Simulation summary

DFT (PBEsol) run on Mn2CoPd (P4/mmm), +2% uniaxial strain along [001] finished: mean Fermi speed = 3.274 10⁵ m/s, spin polarization near the Fermi level = 47.90 %, maximum spin magnetic moment on a single atom = 3.451 Bohr magnetons, E_strain = 1.859 meV per atom, applied uniaxial stress (σ > 0 for tension) = 2.318 GPa
DFT (PBEsol) run on CsCl-type SiCo (remark: doubtful) finished: mean Fermi speed = 2.449 10⁵ m/s
DFT-LDA run on BaAs2 (P6/mmm), on the lattice of BaSi2 (remark: doubtful) finished: mean Fermi speed = 7.313 10⁵ m/s
DFT (PBEsol) run on B2 CoFe finished: mean Fermi speed = 3.770 10⁵ m/s, spin polarization near the Fermi level = -56.80 %, maximum spin magnetic moment on a single atom = 2.756 Bohr magnetons, Drude plasma energy ħω_p averaged over directions = 6.507 eV, bulk resistivity × MFP, directional mean = 7.349 10⁻¹⁶ Ω m²; vs observed: ordered moment 3 μB (B2, for Fe, ordered alloy, approximate value, polarised neutron diffraction)
DFT (PBEsol) run on Ti3Zn (Pm-3m), on the lattice of Ti3Au finished: mean Fermi speed = 1.847 10⁵ m/s, Voigt–Reuss–Hill shear modulus = 51.87 GPa, Young's modulus (Voigt–Reuss–Hill average) = 132.8 GPa, elastic modulus C11 = 158.2 GPa, elastic modulus C12 = 72.26 GPa, elastic modulus C44 = 58.84 GPa
AM05 run on ZrN (zirconium(III) nitride) (#194) (remark: doubtful) finished: mean Fermi speed = 4.818 10⁵ m/s
PBE+SOC run on TiMoN2 (P-3m1), at 5 GPa (remark: doubtful) finished: mean Fermi speed = 3.457 10⁵ m/s
r2SCAN meta-GGA run on Cu3Au-type Au₃Pd finished: mean Fermi speed = 9.069 10⁵ m/s, Voigt–Reuss–Hill shear modulus = 25.07 GPa, Young's modulus (Voigt–Reuss–Hill average) = 71.46 GPa, elastic modulus C11 = 179.4 GPa, elastic modulus C12 = 150.0 GPa, elastic modulus C44 = 35.84 GPa
r2SCAN meta-GGA run on ordered Ta₀.₅Nb₀.₅P (#156) finished: mean Fermi speed = 2.382 10⁵ m/s
DFT-LDA run on CoNiSnSi (cobalt nickel tin silicide) (#99), -1% (001) biaxial strain finished: mean Fermi speed = 3.577 10⁵ m/s, E_strain = 1.190 meV per atom
DFT (PBE) run on B2 MgAg (remark: doubtful) finished: mean Fermi speed = 12.61 10⁵ m/s
r2SCAN meta-GGA run on Cu3Au-type Pt₃Zn (remark: doubtful) finished: mean Fermi speed = 4.115 10⁵ m/s